{"formula": "PtS", "sg": "P42/mmc", "case": "interstitial H, in the growth that favours it most", "xc": "r2SCAN with HSE06 band edges", "defect formation energy at the valence band maximum (q = +1) [eV]": -0.26, "defect formation energy at the valence band maximum (q = 0) [eV]": 1.38}
{"formula": "orthorhombic ordered BaSe0.8S0.2", "sg": "Immm, no. 71", "case": "nitrogen substituting for selenium (NSe), Wyckoff 4j, (x, y, z) = (0.5, 0, 0.1), defect E_f minimized over growth conditions", "xc": "r2SCAN+rVV10 with HSE06 band edges", "defect formation energy at the valence band maximum (q = +1) [eV]": 1.00, "defect formation energy at the valence band maximum (q = 0) [eV]": 1.71, "defect formation energy at the valence band maximum (q = -1) [eV]": 3.44}